DFT results

LaMo2Re2Si2 (Cmmm)
functional: DFT (r2SCAN)
shear modulus: 101 GPa
Young's modulus: 247 GPa